hexagonal Sc2PBi [P63/mmc] (P = 0.5 GPa) was studied in PBEsol, where its lowest optical phonon frequency at Γ (imaginary shown as negative) equals 52.17 cm^-1.
trigonal ScGa4AlP6 [P3m1] was studied in r2SCAN, where its lowest optical phonon frequency at Γ (imaginary shown as negative) equals 29.12 cm^-1, its direction-averaged optical dielectric constant equals 9.028, its orientationally averaged refractive index in the long-wavelength limit equals 3.005 and its birefringence Δn (n_e − n_o) equals 0.007.
Within LDA, tetragonal Nb2MoRu [P4/mmm] is found to have a lowest optical phonon frequency at Γ (imaginary shown as negative) of 149.4 cm^-1.
Within HSE06, hexagonal close-packed titanium (ε_biax = -1.2% in the (10-10) plane) is found to have a lowest optical phonon frequency at Γ (imaginary shown as negative) of 79.99 cm^-1.
Within HSE06, B2 IrAl (ε_biax = +2.25% in the (110) plane, all other strains zero) is found to have a lowest optical phonon frequency at Γ (imaginary shown as negative) of 243.5 cm^-1.
Within PET-OMat-S (machine-learned potential), orthorhombic TiNbCN [Pmma] is found to have a lowest optical phonon frequency at Γ (imaginary shown as negative) of 169.9 cm^-1.
trigonal SrCd2Bi2 [P-3m1] was studied in PET-MAD-S 1.6 (machine-learned potential), where its lowest optical phonon frequency at Γ (imaginary shown as negative) equals 36.06 cm^-1.
Within LDA+U, cubic AlVO4 (aluminum orthovanadate) [F-43m] is found to have a lowest optical phonon frequency at Γ (imaginary shown as negative) of -51.10 cm^-1.